tetragonal B2NP (No. 115) by r²SCAN -> unit cell dimension a 2.902 Å, unit-cell parameter c 4.136 Å, calculated density 3.175 g/cm³, mean nearest-neighbour (NN) spacing 1.738 Å, min. N–1NN distance 1.688 Å, longest N bond length in the first coordination shell 1.688 Å
rhombohedral Ga3AlN3P (No. 160), (0001) in-plane biaxial strain of +1% by r²SCAN -> unit cell dimension a 6.732 Å, unit-cell parameter c 8.192 Å, calculated density 4.790 g/cm³, mean nearest-neighbour (NN) spacing 2.007 Å, min. Ga–1NN distance 2.018 Å, longest Ga bond length in the first coordination shell 2.217 Å
orthorhombic Au3Cu5 (No. 65) by r²SCAN -> unit cell dimension a 7.475 Å, unit cell dimension b 7.721 Å, unit-cell parameter c 3.833 Å, calculated density 13.64 g/cm³, mean nearest-neighbour (NN) spacing 2.638 Å, Au–neighbour distance averaged over the 12 closest atoms 2.704 Å
orthorhombic AlB2PAs2 (No. 44), at 10 GPa by r²SCAN -> unit cell dimension a 3.425 Å, unit cell dimension b 10.31 Å, unit-cell parameter c 4.984 Å, calculated density 4.329 g/cm³, mean nearest-neighbour (NN) spacing 2.029 Å, min. P–1NN distance 1.937 Å
BaSb (P-6m2) by r²SCAN -> unit cell dimension a 5.458 Å, unit-cell parameter c 6.778 Å, calculated density 4.920 g/cm³, mean nearest-neighbour (NN) spacing 3.284 Å
tetragonal MgLaCuGa2 (No. 119) by r²SCAN -> unit cell dimension a 4.324 Å, unit-cell parameter c 10.92 Å, calculated density 5.955 g/cm³, mean nearest-neighbour (NN) spacing 2.707 Å
Sr6SiGeO2 (Imm2), at 2 GPa by r²SCAN -> unit cell dimension a 7.025 Å, unit cell dimension b 9.955 Å, unit-cell parameter c 7.073 Å, calculated density 4.421 g/cm³, mean nearest-neighbour (NN) spacing 2.640 Å, min. Ge–1NN distance 3.140 Å
orthorhombic AuBiOTe (No. 67), at 1.5 GPa by HSE -> unit cell dimension a 5.711 Å, unit cell dimension b 5.764 Å, unit-cell parameter c 10.34 Å, calculated density 10.73 g/cm³, mean nearest-neighbour (NN) spacing 2.508 Å, min. O–1NN distance 2.357 Å
monoclinic CaGaH5 (No. 4), (001) in-plane biaxial strain of +1% by r²SCAN -> unit cell dimension a 4.658 Å, unit cell dimension b 4.030 Å, unit-cell parameter c 7.980 Å, calculated density 2.546 g/cm³, mean nearest-neighbour (NN) spacing 1.805 Å, min. H–1NN distance 1.558 Å
monoclinic Si6CSn2Ge3 (No. 5), (001) in-plane biaxial strain of -1.6% by r²SCAN -> unit cell dimension a 11.95 Å, unit cell dimension b 5.409 Å, unit-cell parameter c 7.836 Å, calculated density 4.358 g/cm³, mean nearest-neighbour (NN) spacing 2.212 Å, min. Ge–1NN distance 2.335 Å
TiNbAu (P4/nmm), at 8 GPa by r²SCAN -> unit cell dimension a 3.282 Å, unit-cell parameter c 9.170 Å, calculated density 11.36 g/cm³, mean nearest-neighbour (NN) spacing 2.726 Å, min. Nb–1NN distance 2.763 Å, longest Nb bond length in the first coordination shell 3.282 Å
orthorhombic Cs2P2SO5 (No. 44), (001) in-plane biaxial strain of -2% by r²SCAN -> unit cell dimension a 6.661 Å, unit cell dimension b 8.375 Å, unit-cell parameter c 8.315 Å, calculated density 3.149 g/cm³, mean nearest-neighbour (NN) spacing 1.937 Å, min. S–1NN distance 2.137 Å